Simulation summary

r2SCAN+rVV10 gives tetragonal Sn(100) on top of cubic ScPt3(111) an ideal work of separation (W_sep) of 2.46 J m-2, a shortest nearest-neighbour distance across the interface of 2.60 Å and a contact potential difference (CPD) of -0.741 eV.

r2SCAN+rVV10 gives bct In(101) on top of trigonal SiTe2(0001) an ideal work of separation (W_sep) of 0.699 J m-2, a shortest nearest-neighbour distance across the interface of 3.10 Å and a contact potential difference (CPD) of -1.02 eV.

r2SCAN+rVV10 gives tetragonal MoB(001) on top of face-centered cubic Au(110), coincidence cell 3 an ideal work of separation (W_sep) of 2.60 J m-2, a shortest nearest-neighbour distance across the interface of 2.11 Å and a contact potential difference (CPD) of -0.369 eV.

r2SCAN+rVV10 gives orthorhombic SrH2(001) on top of hexagonal WSe2(0001) an ideal work of separation (W_sep) of 0.333 J m-2, a shortest nearest-neighbour distance across the interface of 3.01 Å and an interface dipole Δ of -0.0473 eV.

r2SCAN+rVV10 gives antiferroelectric PbZrO3(001) on top of sulvanite-type Cu3TaTe4(100) an ideal work of separation (W_sep) of 0.847 J m-2, a shortest nearest-neighbour distance across the interface of 1.86 Å and an interface dipole Δ of 0.146 eV.

r2SCAN+rVV10 gives rhombohedral SrCN2(11-20) on top of orthorhombic Ba2ZnAs2(110), coincidence cell 2 an ideal work of separation (W_sep) of 0.854 J m-2, a shortest nearest-neighbour distance across the interface of 2.72 Å and an interface dipole Δ of -0.106 eV.

r2SCAN+rVV10 predicts that tetragonal Cu2ZnSnSe4(100) on top of cubic BeSe(100) has an ideal work of separation (W_sep) of 1.13 J m-2, a shortest nearest-neighbour distance across the interface of 2.15 Å and an interface dipole Δ of -1.11 eV.

r2SCAN+rVV10 gives trigonal Ho2O2Se(01-11) on top of orthorhombic TlF3(010) an ideal work of separation (W_sep) of 1.62 J m-2, a shortest nearest-neighbour distance across the interface of 2.14 Å and an interface dipole Δ of -1.97 eV.

r2SCAN+rVV10 gives cubic K2Se(110) on top of tetragonal Ga2AsP(112) [zincblende (110)], coincidence cell 4 an ideal work of separation (W_sep) of 0.449 J m-2, a shortest nearest-neighbour distance across the interface of 2.45 Å and an interface dipole Δ of -1.94 eV.

r2SCAN+rVV10 predicts that tetragonal Pd4Se(110) on top of hexagonal MoN(10-11) has an ideal work of separation (W_sep) of 3.13 J m-2, a shortest nearest-neighbour distance across the interface of 2.08 Å and a contact potential difference (CPD) of 0.825 eV.

r2SCAN+rVV10 gives tetragonal Ta2Se(001) on top of C11b TaNi2(001) an ideal work of separation (W_sep) of 1.41 J m-2, a shortest nearest-neighbour distance across the interface of 2.21 Å and a contact potential difference (CPD) of -1.21 eV.

r2SCAN+rVV10 gives Nb(110) on SrF2(110) (fluorite structure) (remark: this method failed a lab check: a work of adhesion's change between two substrates) a separation work of 0.720 J m-2, a work of adhesion (capped at twice the metal surface energy) of 0.716 J m-2 and a contact angle of 135 deg.